Simulation summary

Crystal, Case, Functional, Remark, Segregation energy from an interstitial site in bulk Ru (negative if bound) (most stable site) [eV]
B atom at the [11̄00]-axis symmetric tilt grain boundary on the (112̄2) plane of hcp Ru, 1 solute atom per 0.95 nm², RPBE, the same calculation in r2SCAN missed its lab check, -1.41